First-principles data

Calculations on orthorhombic strontium magnesium zinc fluoride (SrMgZn2F8) [Cmmm] with DFT-PBEsol yield an electron band mass of 0.51 m₀.

With optPBE-vdW, we obtain for triclinic ordered MgAgGaSe0.5S2.5 [P1] an electron band mass of 0.18 m₀.

Calculations on MgHgZnSSe2 [Cc] with r2SCAN+D4 yield an electron band mass of 0.15 m₀.

Calculations on cubic LiZrPtGa intermetallic [F-43m] with DFT-r2SCAN yield an electron band mass of 1.85 m₀.

With rVV10, we obtain for monoclinic calcium tin chloride (CaSnCl4) [C2/m] an electron band mass of 0.87 m₀.

With DFT-PBEsol, we obtain for Mg2CdHgSe4 [I-42m] an electron band mass of 0.11 m₀.

With DFT-r2SCAN, we obtain for cubic cesium rubidium iridium chloride (Cs2RbIrCl6) [Fm-3m] an electron band mass of 0.82 m₀.

Calculations on triclinic ordered CdSi1.5Ge0.5O5 [P-1] with PBEsol+D3 yield an electron band mass of 0.34 m₀.

Calculations on monoclinic cadmium lead iodide (CdPb2I6) [C2/m] with MS0 yield an electron band mass of 0.44 m₀.

Calculations on tetragonal MgTeO4 [I-4] with HSEsol yield an electron band mass of 0.68 m₀.

Calculations on trigonal Ag2SrSeTe [P3m1] with TASK yield an electron band mass of 0.20 m₀.

Calculations on rhombohedral ordered In0.2Al0.8P [R3m] with DFT-r2SCAN yield an electron band mass of 0.34 m₀.